When Sc$_{2}$FeAl$_{4}$Ge$_{2}$ (space group I4/mmm) is calculated with DFT (r2SCAN), the D(E) averaged from about 0.2 eV below to about 0.2 eV above E$_{F}$ is 0.410 states/eV per atom, the VRH shear modulus G is 61.40 GPa, the E$_{Hill}$ is 153.4 GPa, the elastic stiffness c11 is 182.5 GPa, the elastic stiffness c12 is 58.71 GPa and the elastic stiffness c13 is 58.15 GPa. When CaAg$_{2}$GeO$_{4}$ (space group I222) is calculated with DFT (r2SCAN), the D(E) averaged from about 0.2 eV below to about 0.2 eV above E$_{F}$ is 0.038 states/eV per atom. When Y$_{4}$AlAs$_{5}$ (space group I4/m) is calculated with DFT (r2SCAN), the D(E) averaged from about 0.2 eV below to about 0.2 eV above E$_{F}$ is 0.063 states/eV per atom. We ran DFT (PBEsol) on Pb$_{2}$Te$_{5}$ (space group C2/m) and found that its D(E) averaged from about 0.2 eV below to about 0.2 eV above E$_{F}$ is 0.141 states/eV per atom. We ran DFT (PBEsol) on La$_{6}$Al$_{2}$NO (space group Fm$\bar{3}$m) (-3% biaxial strain in (110), no Poisson relaxation) (remark: doubtful) and found that its D(E) averaged from about 0.2 eV below to about 0.2 eV above E$_{F}$ is 0.445 states/eV per atom. When Hf$_{6}$MoCu (space group Pmmm) is calculated with DFT (r2SCAN), the D(E) averaged from about 0.2 eV below to about 0.2 eV above E$_{F}$ is 1.006 states/eV per atom, the VRH shear modulus G is 53.36 GPa, the E$_{Hill}$ is 139.1 GPa, the isotropic Poisson ratio (VRH) is 0.304, the longitudinal acoustic velocity (polycrystalline average) is 3.836 km/s and the aggregate shear-wave velocity V$_{S}$ is 2.036 km/s. We ran r2SCAN-L on In$_{4}$NSb$_{3}$ (space group R3m) and found that its D(E) averaged from about 0.2 eV below to about 0.2 eV above E$_{F}$ is 0.169 states/eV per atom. We ran r2SCAN+rVV10 on CuAg$_{2}$Sn$_{4}$ (space group C2/m) and found that its D(E) averaged from about 0.2 eV below to about 0.2 eV above E$_{F}$ is 0.341 states/eV per atom. We ran SCAN+rVV10 on columbium (space group Pm$\bar{3}$n) and found that its D(E) averaged from about 0.2 eV below to about 0.2 eV above E$_{F}$ is 1.367 states/eV per atom. When Y$_{2}$PbSi (space group Amm2) is calculated with DFT (PBEsol), the D(E) averaged from about 0.2 eV below to about 0.2 eV above E$_{F}$ is 0.518 states/eV per atom, the average Fermi velocity is 4.514 10⁵ m/s, the VRH shear modulus G is 45.80 GPa, the E$_{Hill}$ is 114.8 GPa, the isotropic Poisson ratio (VRH) is 0.253 and the longitudinal acoustic velocity (polycrystalline average) is 4.449 km/s. When C15 ScIr$_{2}$ is calculated with DFT (PBEsol), the D(E) averaged from about 0.2 eV below to about 0.2 eV above E$_{F}$ is 0.720 states/eV per atom, the VRH shear modulus G is 111.2 GPa, the E$_{Hill}$ is 288.9 GPa, the elastic stiffness c11 is 347.2 GPa, the elastic stiffness c12 is 184.7 GPa and the elastic stiffness c44 is 137.3 GPa. When FeCo$_{2}$Sn (space group P4/mmm) is calculated with DFT (r2SCAN), the D(E) averaged from about 0.2 eV below to about 0.2 eV above E$_{F}$ is 0.242 states/eV per atom, the average Fermi velocity is 6.631 10⁵ m/s, the spin polarisation near the Fermi level is 21.19 % and the largest local spin magnetic moment μ$_{spin}$ is 3.165 μ_B. We ran DFT (r2SCAN) on YNb$_{2}$Al$_{4}$ (space group I4/mmm) and found that its D(E) averaged from about 0.2 eV below to about 0.2 eV above E$_{F}$ is 0.471 states/eV per atom, its VRH shear modulus G is 82.50 GPa, its E$_{Hill}$ is 201.2 GPa, its elastic stiffness c11 is 214.0 GPa, its elastic stiffness c12 is 89.56 GPa and its elastic stiffness c13 is 64.90 GPa. When Co3Zn4 (space group R-3m) (on the lattice of Ir3Zn4) is calculated with WC (remark: doubtful: a control may not isolate what it is meant to, or may not be quite as described), the D(E) averaged from about 0.2 eV below to about 0.2 eV above E$_{F}$ is 1.469 states/eV per atom, the spin polarisation near the Fermi level is -64.77 % and the largest local spin magnetic moment μ$_{spin}$ is 1.349 μ_B. We ran DFT (LDA) on FePdS$_{2}$ (space group P$\bar{6}$m2) (-3% uniaxial deformation along [0001], cell otherwise fixed) and found that its D(E) averaged from about 0.2 eV below to about 0.2 eV above E$_{F}$ is 0.773 states/eV per atom, its average Fermi velocity is 3.125 10⁵ m/s, its largest local spin magnetic moment μ$_{spin}$ is 0.000 μ_B, its ΔE vs. the undeformed cell is 21.83 meV atom⁻¹ and its uniaxial stress (+ tensile, − compressive) is -17.42 GPa. When Ta$_{2}$FeCu (space group P4/mmm) (lattice fixed to that of Hf$_{2}$FeCu) is calculated with DFT (PBEsol), the D(E) averaged from about 0.2 eV below to about 0.2 eV above E$_{F}$ is 0.809 states/eV per atom, the spin polarisation near the Fermi level is 37.73 %, the VRH shear modulus G is 31.65 GPa, the E$_{Hill}$ is 88.34 GPa, the elastic stiffness c11 is 194.1 GPa and the elastic stiffness c12 is 106.4 GPa. We ran r2SCAN+rVV10 on Zr$_{2}$Nb$_{2}$CN (space group P3m1) (lattice fixed to that of Ta$_{2}$Nb$_{2}$CN) and found that its D(E) averaged from about 0.2 eV below to about 0.2 eV above E$_{F}$ is 0.518 states/eV per atom. We ran hybrid DFT (HSE06) on Lu$_{4}$Pd$_{5}$In (space group P4/mmm) and found that its D(E) averaged from about 0.2 eV below to about 0.2 eV above E$_{F}$ is 0.484 states/eV per atom. We ran PBEsol+SOC on Mg$_{3}$NbAu$_{4}$ (space group P4/mmm) and found that its D(E) averaged from about 0.2 eV below to about 0.2 eV above E$_{F}$ is 0.422 states/eV per atom. When cubic Ti6IrBi (space group Pm-3) (external pressure of 6 GPa) is calculated with rMS-RPBEl (remark: doubtful: the average over energy may be far from the value at the Fermi level itself, and can even change the other way), the D(E) averaged from about 0.2 eV below to about 0.2 eV above E$_{F}$ is 1.055 states/eV per atom. We ran DFT (r2SCAN) on Lu$_{5}$BiTe$_{4}$ (space group Immm) (lattice fixed to that of Lu$_{5}$BiSe$_{4}$) (remark: doubtful) and found that its D(E) averaged from about 0.2 eV below to about 0.2 eV above E$_{F}$ is 0.372 states/eV per atom. We ran mBEEF on MgAu$_{2}$Ga (space group Fm$\bar{3}$m) and found that its D(E) averaged from about 0.2 eV below to about 0.2 eV above E$_{F}$ is 0.256 states/eV per atom and its average Fermi velocity is 12.47 10⁵ m/s. When SrAg$_{4}$Zn (space group P$\bar{6}$m2) ((0001) biaxial strain, ε = +3%) is calculated with DFT (r2SCAN), the D(E) averaged from about 0.2 eV below to about 0.2 eV above E$_{F}$ is 0.392 states/eV per atom, the ΔE vs. the undeformed cell is 10.73 meV atom⁻¹ and the mean in-plane stress (negative in compression) is 2.507 GPa. When SrAuAg (space group C2/m) is calculated with mBEEF, the D(E) averaged from about 0.2 eV below to about 0.2 eV above E$_{F}$ is 0.312 states/eV per atom. When CeCoGeH (space group P4/nmm) (-1.6% biaxial strain in the (110) plane) is calculated with r2SCAN-L (remark: doubtful: the average over energy may be far from the value at the Fermi level itself, and can even change the other way), the D(E) averaged from about 0.2 eV below to about 0.2 eV above E$_{F}$ is 1.085 states/eV per atom. When Pt$_{3}$IrGe$_{4}$ (space group C2/m) is calculated with HSE12s, the D(E) averaged from about 0.2 eV below to about 0.2 eV above E$_{F}$ is 0.259 states/eV per atom. We ran OFR2 on SrIr$_{2}$B$_{2}$ (space group Fddd) ((001) biaxial strain, ε = +3%) and found that its D(E) averaged from about 0.2 eV below to about 0.2 eV above E$_{F}$ is 0.217 states/eV per atom. When Ti$_{5}$Pt (space group C2/m) is calculated with DFT (r2SCAN), the D(E) averaged from about 0.2 eV below to about 0.2 eV above E$_{F}$ is 1.330 states/eV per atom, the VRH shear modulus G is 57.74 GPa, the E$_{Hill}$ is 152.1 GPa, the isotropic Poisson ratio (VRH) is 0.317, the longitudinal acoustic velocity (polycrystalline average) is 5.416 km/s and the aggregate shear-wave velocity V$_{S}$ is 2.805 km/s. When RaSrCaFeO$_{6}$ (space group F$\bar{4}$3m) is calculated with SCAN, the D(E) averaged from about 0.2 eV below to about 0.2 eV above E$_{F}$ is 0.410 states/eV per atom, the spin polarisation near the Fermi level is -99.98 % and the largest local spin magnetic moment μ$_{spin}$ is 2.307 μ_B. When Pt$_{2}$NiCuAl$_{6}$ (space group P3m1) is calculated with optPBE-vdW, the D(E) averaged from about 0.2 eV below to about 0.2 eV above E$_{F}$ is 0.202 states/eV per atom. When Rh2Cu3 (space group R-3m) is calculated with DFT (PBEsol), the D(E) averaged from about 0.2 eV below to about 0.2 eV above E$_{F}$ is 0.850 states/eV per atom, the VRH shear modulus G is 93.79 GPa, the E$_{Hill}$ is 245.0 GPa, the elastic stiffness c11 is 379.6 GPa, the elastic stiffness c12 is 145.2 GPa and the elastic stiffness c13 is 125.1 GPa. We ran TM on CeAsSb (space group P4/nmm) (remark: doubtful) and found that its D(E) averaged from about 0.2 eV below to about 0.2 eV above E$_{F}$ is 0.728 states/eV per atom.